compound & space group & functional & calculated minimum direct band gap [eV] \\
\hline
CuAlO2 & Pna21 & LAK & 0.567 \\